Calculated properties

r²SCAN run on trigonal AlSiSb (space group No. 156), under biaxial strain of +3% in the (11-20) plane finished: ΔE vs. the undeformed cell = 20.08 meV atom⁻¹, average in-plane normal stress (+ tensile, − compressive) = 3.922 GPa
r²SCAN run on Zr3HfO8 (space group Pmm2), +1.5% shear strain between [100] and [010] finished: ΔE vs. the undeformed cell = 1.406 meV atom⁻¹, shear stress = 2.659 GPa
SevenNet-0 (machine-learned potential) run on monoclinic Cu₂HfTe₃ (space group No. 12), -3.6% axial strain along [100] at fixed cross-section finished: ΔE vs. the undeformed cell = 6.630 meV atom⁻¹, uniaxial stress (tension positive) = -2.390 GPa
PET-OMat-S (machine-learned potential) run on orthorhombic CrTi₂HfN₄ (space group No. 65), [010] axis strained uniaxially by -0.5% finished: ΔE vs. the undeformed cell = 0.360 meV atom⁻¹, uniaxial stress (tension positive) = -2.304 GPa
GGA-PBEsol run on tetragonal Ba₂Cu₄Sn₃Bi (space group No. 115), under biaxial strain of +1% in the (100) plane finished: ΔE vs. the undeformed cell = 1.425 meV atom⁻¹, average in-plane normal stress (+ tensile, − compressive) = 0.980 GPa
MACE-MPA-0 (machine-learned potential) run on tetragonal CrPt₂In (space group No. 123), under biaxial strain of +2.4% in the (001) plane finished: ΔE vs. the undeformed cell = 7.249 meV atom⁻¹, average in-plane normal stress (+ tensile, − compressive) = 2.715 GPa
MACE-MPA-0 (machine-learned potential) run on orthorhombic Mn₆B₂Si (space group No. 71), under biaxial strain of -0.8% in the (100) plane finished: ΔE vs. the undeformed cell = 1.352 meV atom⁻¹, average in-plane normal stress (+ tensile, − compressive) = -2.837 GPa
GGA-PBEsol run on triclinic SrAg₂GeS₂Se₂ (space group No. 1), under biaxial strain of -1% in the (010) plane finished: ΔE vs. the undeformed cell = 0.830 meV atom⁻¹, average in-plane normal stress (+ tensile, − compressive) = -0.540 GPa
PET-OMAD-S (machine-learned potential) run on RhAg3Cu4 (space group P2/m), +1.6% biaxial strain in the (001) plane finished: ΔE vs. the undeformed cell = 5.451 meV atom⁻¹, average in-plane normal stress (+ tensile, − compressive) = 3.841 GPa
GFN1-xTB (tight binding) run on monoclinic Bi₆S₂Te₇ (space group No. 12), under biaxial strain of -1.5% in the (100) plane finished: ΔE vs. the undeformed cell = 3.828 meV atom⁻¹, average in-plane normal stress (+ tensile, − compressive) = -1.354 GPa
SevenNet-0 (machine-learned potential) run on orthorhombic Fe₅Ge₂ (space group No. 72), under biaxial strain of +2% in the (001) plane finished: ΔE vs. the undeformed cell = 4.575 meV atom⁻¹, average in-plane normal stress (+ tensile, − compressive) = 2.885 GPa
CHGNet 0.3.0 (machine-learned potential) run on hexagonal CoNi₅ (space group No. 189), under biaxial strain of -2% in the (0001) plane finished: ΔE vs. the undeformed cell = 10.36 meV atom⁻¹, average in-plane normal stress (+ tensile, − compressive) = -8.215 GPa
GGA-PBEsol run on tetragonal BaLaMn₂S₅ (space group No. 123), under biaxial strain of -1.5% in the (001) plane (remark: doubtful) finished: ΔE vs. the undeformed cell = 5.285 meV atom⁻¹
GGA-PBEsol run on NaCu2VS4 (space group P-42m), +1.2% uniaxial strain along [110] finished: ΔE vs. the undeformed cell = 0.458 meV atom⁻¹, uniaxial stress (tension positive) = 0.571 GPa
r²SCAN run on high-temperature hexagonal BaAl₂O₄, [0001] axis strained uniaxially by +2.4% finished: ΔE vs. the undeformed cell = 4.945 meV atom⁻¹, uniaxial stress (tension positive) = 4.732 GPa
DFT-LDA run on Li2MgBr4 (space group Cmmm), -0.8% uniaxial strain along [010] finished: ΔE vs. the undeformed cell = 0.196 meV atom⁻¹, uniaxial stress (tension positive) = -0.335 GPa
EAM (force field) run on Au8Ag3 (space group C2/m), +3% biaxial strain in the (001) plane, other dimensions held finished: ΔE vs. the undeformed cell = 26.80 meV atom⁻¹, average in-plane normal stress (+ tensile, − compressive) = 7.694 GPa
GGA-PBEsol run on chalcopyrite CuGaS₂, +1.5% axial strain along [100] at fixed cross-section (remark: doubtful: two programs disagree under PBEsol) finished: ΔE vs. the undeformed cell = 1.353 meV atom⁻¹
HSE run on triclinic Fe₃AlInSi₃ (space group No. 2), +2% (001) biaxial strain, out-of-plane dimension fixed (remark: doubtful: two programs disagree under PBEsol) finished: ΔE vs. the undeformed cell = 12.64 meV atom⁻¹
PET-OMat-S (machine-learned potential) run on cubic Hf3N4 (space group I-43d), +1.2% uniaxial strain along [111] finished: ΔE vs. the undeformed cell = 1.225 meV atom⁻¹, uniaxial stress (tension positive) = 3.030 GPa
MACE-MPA-0 (machine-learned potential) run on tetragonal InBi (space group No. 129), [110] axis strained uniaxially by -1% (remark: doubtful: it relaxed to a cell whose proportions differ from the given one's by over 8%) finished: ΔE vs. the undeformed cell = 0.249 meV atom⁻¹, uniaxial stress (tension positive) = -0.249 GPa
MACE-MPA-0 (machine-learned potential) run on tetragonal Sc₂FeGa₄Sn₂ (space group No. 139), +1.5% (001) biaxial strain, out-of-plane dimension fixed finished: ΔE vs. the undeformed cell = 3.887 meV atom⁻¹, average in-plane normal stress (+ tensile, − compressive) = 2.037 GPa
WC run on Sr2Au2PAs (space group P-6m2), +2.4% uniaxial strain along [11-20], other dimensions held finished: ΔE vs. the undeformed cell = 6.180 meV atom⁻¹, uniaxial stress (tension positive) = 3.517 GPa
PET-OMAD-S (machine-learned potential) run on tetragonal Cd₂OTe (space group No. 122), under biaxial strain of -0.75% in the (100) plane finished: ΔE vs. the undeformed cell = 0.409 meV atom⁻¹, average in-plane normal stress (+ tensile, − compressive) = -0.338 GPa
rev-vdW-DF2 run on monoclinic Ge₃As₂Sb (space group No. 12), +3% (001) biaxial strain, out-of-plane dimension fixed finished: ΔE vs. the undeformed cell = 14.58 meV atom⁻¹, average in-plane normal stress (+ tensile, − compressive) = 2.924 GPa
r2SCAN+D3(BJ)-ATM+SOC run on NbAs (space group I41md), +2.25% shear strain between [100] and [001] finished: ΔE vs. the undeformed cell = 2.241 meV atom⁻¹, shear stress = 1.920 GPa
DFT-LDA run on trigonal Ga₂NSb (space group No. 156), applied [1-100]–[0001] shear of +4.5% (remark: doubtful) finished: ΔE vs. the undeformed cell = 2.224 meV atom⁻¹
EAM (force field) run on trigonal FeCo₉Pt₂ (space group No. 156), under biaxial strain of +1% in the (11-20) plane finished: ΔE vs. the undeformed cell = 1.767 meV atom⁻¹, average in-plane normal stress (+ tensile, − compressive) = 2.493 GPa
SevenNet-0 (machine-learned potential) run on tetragonal Pb₃O₄ (space group No. 135), under biaxial strain of -1% in the (100) plane finished: ΔE vs. the undeformed cell = 0.497 meV atom⁻¹, average in-plane normal stress (+ tensile, − compressive) = -0.424 GPa
MACE-MPA-0+D3(BJ) (machine-learned potential) run on rhombohedral HgMg₄Se₂Te₃ (space group No. 160), [11-20] axis strained uniaxially by +1.6% finished: ΔE vs. the undeformed cell = 0.903 meV atom⁻¹, uniaxial stress (tension positive) = 0.586 GPa
MEAM (force field) run on 21R-SiC, applied [1-100]–[0001] shear of +4.5% finished: ΔE vs. the undeformed cell = 7.549 meV atom⁻¹, shear stress = 5.298 GPa
rev-vdW-DF2 run on BiAs2InSe2Te4 (space group Pm), +3% biaxial strain in the (001) plane, other dimensions held finished: ΔE vs. the undeformed cell = 14.32 meV atom⁻¹, average in-plane normal stress (+ tensile, − compressive) = 2.469 GPa